Calculated properties

VNi3Pd12 (space group P4/mmm, #123) was studied in r²SCAN with spin–orbit coupling, where its MAE/V equals -0.47 MJ/m³, its magnetic anisotropy ΔE equals -0.17 meV per magnetic atom and its spin-only saturation magnetization μ₀M_s equals 0.22 T. CsTlY2Se4 (space group P-6m2, #187) was studied in r²SCAN+rVV10 shifted to the HSE06 gap, where its computed onset energy in excess of the band gap Eg equals 0.84 eV, its optical absorption edge at 10 μm⁻¹ (direct transitions only) equals 3.52 eV, its direct optical absorption coefficient α at λ = 589 nm equals 0.00 per μm and its photovoltaic efficiency limit of a 0.5 μm film from direct optical transitions equals 2.6 %. Within DFT-r2SCAN, Hf3Ni2Cu (space group Cmmm, #65) is found to have a DOS at EF with SOC of 0.89 per eV per atom and a binding energy per atom relative to free atoms (SOC included) of 5.48 eV/atom. Within DFT-r2SCAN, Y6PdZn5 (space group Immm, #71) (remark: metallic, and in good metals electrons carry most of the heat) is found to have a B/G of 1.92, a P-wave velocity VP of 4.45 km s⁻¹, a sound velocity vT (shear mode) of 2.46 km s⁻¹, an average speed of sound of 2.75 km s⁻¹, a TD of 290 K and a κph,min of 0.66 W m-1 K-1. Within DFT-r2SCAN, Li3Tb2YS6 (space group C2/m, #12) is found to have a hole effective mass perpendicular to the ab plane of 0.45 mₑ, an effective mass of holes in the a direction of 2.2 mₑ and a mh* along b of 2.3 mₑ. The 99Ru Mössbauer spectrum of Ra2RuF8 (space group C2/m) was studied in DFT-r2SCAN, where its Ru isomer shift relative to Ru metal equals -0.34 mm/s, its eQV_zz(Ru) equals 1.30 mm/s, its Ru-site Vzz equals 16.8 ×10²¹ V/m² and its asymmetry parameter of the electric field gradient at Ru equals 0.03. Ba6AsSe3S2 (space group C2/m, #12) was studied in r²SCAN+rVV10, where its formation energy equals -2.15 eV/atom. Within DFT-r2SCAN, the 119Sn Mössbauer spectrum of RhPdPtSn (space group F-43m) is found to have a Sn Mössbauer shift δ (w.r.t. CaSnO3 or SnO2) of 1.33 mm/s and a Sn Mössbauer ΔEQ of 0.00 mm/s. Within r²SCAN+rVV10, La6Mg2ON (space group Fm-3m, #225) is found to have a R at λ = 450 nm of 56 %, a R at λ = 550 nm of 63 %, a R at λ = 633 nm of 65 % and a R at λ = 650 nm of 64 %. Pt5Cu2In (space group Pbam, #55) was studied in DFT-r2SCAN, where its plasma frequency ωp equals 4.07 eV, its Fermi-surface rms average of vF equals 4.36 ×10⁵ m/s, its ρ·λ equals 14.3 ×10⁻¹⁶ Ω m², its ħω_p,min equals 3.87 eV, its largest intraband plasma frequency equals 4.22 eV and its product of resistivity and electron mean free path along the most favourable axis equals 13.2 ×10⁻¹⁶ Ω m². Within r²SCAN+rVV10, Tl3TaSeS3 (space group R3m, #160) is found to have a formation energy of -0.76 eV/atom. YMg2Al9 (space group R-3m, #166) was studied in DFT-r2SCAN, where its interband ε2 at 0.5 eV equals 142, its interband ε2 at 0.75 eV equals 116, its interband ε2 at 1 eV equals 74, its interband ε2 at 1.25 eV equals 49, its interband ε2 at 1.5 eV equals 37 and its interband ε2 at 2 eV equals 31. EuAg5 (space group P6/mmm, #191) was studied in DFT-r2SCAN, where its magnetization M equals 1.21 μB/atom. Within r²SCAN+rVV10, C10H10Cl4I2N2O2U (space group C2/m) is found to have an average QTAIM atomic volume of Cl of 31.7 Å^3. Cs2(N3)Br (space group P4/mbm, #127) was studied in r²SCAN+rVV10, where its me* equals 0.70 mₑ. BPI3Br3 (space group Pnma, #62) was studied in r²SCAN+rVV10, where its average B Bader charge equals 1.43 e, its average P Bader charge equals 0.14 e, its average I Bader charge equals 0.03 e and its average Br Bader charge equals -0.55 e. Within DFT-r2SCAN, In3GaO6 (space group Ia-3, #206) is found to have an n-type DOS effective mass of 0.21 mₑ, an effective density of states at the conduction band edge at 300 K of 2.4e+18 per cm³, an energy separation to the next conduction band of 3.83 eV, a hole effective mass of 4.7 mₑ, a valence-band density-of-states effective mass of 12 mₑ and an effective density of states in the valence band at 300 K of 1.1e+21 per cm³. Cu2As (space group P4/nmm, #129) was studied in DFT-r2SCAN, where its plasma frequency ωp equals 6.26 eV, its Fermi-surface rms average of vF equals 8.11 ×10⁵ m/s, its ρ·λ equals 10.5 ×10⁻¹⁶ Ω m², its ħω_p,min equals 5.30 eV, its largest intraband plasma frequency equals 6.69 eV and its product of resistivity and electron mean free path along the most favourable axis equals 9.48 ×10⁻¹⁶ Ω m². Within DFT-r2SCAN, Sc2MgAu3 (space group P-3m1, #164) is found to have an occupation n_3d per Sc atom of 2.0, an occupied Sc 3d band center relative to the Fermi level of -2.49 eV, an occupation n_5d per Au atom of 9.6 and an occupied Au 5d band center relative to the Fermi level of -5.15 eV. C14H9BrN2 (space group P21) was studied in r²SCAN+rVV10, where its elastic constant C44 equals 7.1 GPa, its elastic constant C55 equals 7.2 GPa, its elastic constant C66 equals 16.3 GPa, its elastic constant C15 equals 0.2 GPa, its elastic constant C25 equals 4.6 GPa and its elastic constant C35 equals -5.7 GPa. Sr2RhAu3Sn4 (space group P-4m2, #115) was studied in DFT-r2SCAN, where its real part of the dielectric constant at a wavelength of 633 nm equals -5.6 and its imaginary relative permittivity (2nk) at 633 nm equals 10. Cs2AgYBr6 (space group Fm-3m, #225) was studied in r²SCAN+rVV10, where its B/G equals 2.53, its P-wave velocity VP equals 3.06 km s⁻¹, its sound velocity vT (shear mode) equals 1.56 km s⁻¹, its average speed of sound equals 1.75 km s⁻¹, its TD equals 159 K and its κph,min equals 0.32 W m-1 K-1. Rb3NdTm2Te6 (space group C2/m) was studied in DFT-HSE06 (remark: 4f levels left out), where its computed energy gap equals 1.95 eV. Within r²SCAN+U, BaSrFe2O6 (space group P4/mmm, #123) is found to have a R at λ = 450 nm of 36 %, a R at λ = 550 nm of 27 %, a R at λ = 633 nm of 25 % and a R at λ = 650 nm of 25 %. Within r²SCAN with spin–orbit coupling, C6H8BrNO (space group P21/c, #14) is found to have a valence-band spin splitting Δv of 0.00 meV, a valence-band spin-splitting strength αv of 0.00 eV Å, a spin splitting of the conduction band of 0.00 meV and a spin-splitting parameter α of the conduction band of 0.00 eV Å. Within DFT-r2SCAN, Ca4Ir7Sb6 (space group Im-3m, #229) is found to have a shortest Ir–Sb distance of 2.70 angstrom and a shortest Ca–Ir distance of 3.09 angstrom. Within DFT-r2SCAN, Ce2Tc2Ge2C (space group C2/m, #12) is found to have a Ce 5d PDOS at EF (states/eV/Ce atom) of 0.46, a Ce 4f PDOS at EF (states/eV/Ce atom) of 1.17, a Tc 4d PDOS at EF (states/eV/Tc atom) of 0.68, a Ge 4s PDOS at EF (states/eV/Ge atom) of 0.019, a Ge 4p PDOS at EF (states/eV/Ge atom) of 0.17 and a C 2p PDOS at EF (states/eV/C atom) of 0.067. Within DFT-r2SCAN, Y2Fe2B2C (space group C2/m) is found to have a fractional change in magnetic moment per fractional change in volume of 7.71 and a hydrostatic bulk modulus of 132 GPa. Y2MgP (space group R-3m, #166) was studied in r²SCAN+rVV10, where its occupation n_4d per Y atom equals 2.2, its occupied Y 4d band center relative to the Fermi level equals -1.80 eV, its occupation n_3p per P atom equals 3.9 and its occupied P 3p band center relative to the Fermi level equals -2.93 eV. Within DFT-r2SCAN, Sr3Zn8In3 (space group Immm) is found to have an interband ε2 at 3 eV of 7.9 and an interband ε2 at 5 eV of 4.2. Within r²SCAN+rVV10, Rb2KErCl6 (space group P21/c) (remark: 4f levels left out) is found to have an energy above hull (E_hull) of 7 meV per atom and a volumetric mass density of 3.12 g/cm3. Within DFT-r2SCAN, AgPdF4 (space group P21/c, #14) is found to have a bulk modulus of 61 GPa.